Computed values

CCSD(T)//ωB97X-D3(BJ) run on the gas-phase dissociative ionization e⁻ + SnMe(OMe)2 → SnMe(OMe)⁺ + OCH3 + 2 e⁻ (remark: not checked against measurements) finished: 0 K thermochemical limit for the reaction = 10.00 eV
CCSD(T)//ωB97X-D3(BJ) run on gas-phase dissociative electron attachment e⁻ + GaMe(NEt2) → GaMe + NEt2⁻ (remark: not checked against measurements) finished: 0 K thermochemical limit for the reaction = 0.86 eV
CCSD(T)//ωB97X-D3(BJ) run on gas-phase dissociative ionization e⁻ + SnMe3(O2CH) → SnMe2(O2CH)⁺ + CH3 + 2 e⁻ (remark: not checked against measurements) finished: 0 K thermochemical limit for the reaction = 9.15 eV
PBE0-D3(BJ)//ωB97X-D3(BJ) run on gas-phase dissociative ionization e⁻ + SnH3(hmds) → SnH2(hmds)⁺ + H + 2 e⁻, hmds: bis(trimethylsilyl)amido (remark: not checked against measurements) finished: 0 K thermochemical limit for the reaction = 9.45 eV
CCSD(T)//ωB97X-D3(BJ) run on gas-phase electron-impact dissociative ionization e + TaCl5(OH2) → TaCl5⁺ + H2O + 2e (remark: not checked against measurements) finished: 0 K thermochemical limit for the reaction = 11.06 eV
CCSD(T)//ωB97X-D3(BJ) run on gas-phase dissociative electron attachment e⁻ + ZnH(NHtBu) → ZnH⁻ + NHtBu (remark: not checked against measurements) finished: 0 K thermochemical limit for the reaction = 2.76 eV
r2SCAN-D4//ωB97X-D3(BJ) run on gas-phase dissociative ionization e⁻ + V(NtBu)Br3 → V(NtBu)Br2 + Br⁺ + 2 e⁻ (remark: not checked against measurements; the double hybrid and the other functionals disagree) finished: 0 K thermochemical limit for the reaction = 15.03 eV
B2GP-PLYP-D3(BJ)//ωB97X-D3(BJ) run on gas-phase dissociative ionization e⁻ + YCl2(OtBu) → YCl2 + OtBu⁺ (rearranged) + 2 e⁻ (remark: not checked against measurements) finished: 0 K thermochemical limit for the reaction = 11.02 eV
CCSD(T)//ωB97X-D3(BJ) run on gas-phase ion-pair formation e⁻ + SnH3(NEt2) → SnH3⁻ + NEt2⁺ (rearranged) + e⁻ (remark: not checked against measurements) finished: 0 K thermochemical limit for the reaction = 5.85 eV
CCSD(T)//ωB97X-D3(BJ) run on gas-phase electron-impact dissociative ionization e + MoCl5(SH) → MoCl5⁺ + SH + 2e (remark: not checked against measurements; some of this molecule's thresholds have a large triples correction) finished: 0 K thermochemical limit for the reaction = 10.01 eV
PBE0-D3(BJ)//ωB97X-D3(BJ) run on the gas-phase ion-pair formation e⁻ + CoCp(vtms) → CoCp⁻ + SiMe3(vinyl)⁺ + e⁻, vtms: vinyltrimethylsilane (remark: not checked against measurements; a structure keeps a stray imaginary mode) finished: 0 K thermochemical limit for the reaction = 10.13 eV
ωB97M-V//ωB97X-D3(BJ) run on gas-phase dissociative electron attachment e⁻ + Mg(SiMe3)Cl → MgCl + SiMe3⁻ (remark: not checked against measurements) finished: 0 K thermochemical limit for the reaction = 1.61 eV
r2SCAN-D4//ωB97X-D3(BJ) run on gas-phase dissociative ionization e⁻ + Nb(NMe2)3 → Nb(NMe2)2 + NMe2⁺ (rearranged) + 2 e⁻ (remark: not checked against measurements) finished: 0 K thermochemical limit for the reaction = 9.16 eV
CCSD(T)//ωB97X-D3(BJ) run on gas-phase dissociative ionization Sn(OH)(Me-amd) + e⁻ → Sn(OH) + Me-amd⁺ (rearranged) + 2 e⁻, Me-amd: N,N'-dimethylacetamidinato (remark: not checked against measurements) finished: 0 K thermochemical limit for the reaction = 11.83 eV
CCSD(T)//ωB97X-D3(BJ) run on the gas-phase dissociative ionization e⁻ + TaCl3Br2 → TaCl3Br⁺ + Br + 2 e⁻ (remark: not checked against measurements) finished: 0 K thermochemical limit for the reaction = 9.96 eV
r2SCAN-D4//ωB97X-D3(BJ) run on gas-phase dissociative electron attachment e⁻ + Te(NH2)(NHtBu) → Te(NH2)⁻ + NHtBu (remark: not checked against measurements) finished: 0 K thermochemical limit for the reaction = 0.43 eV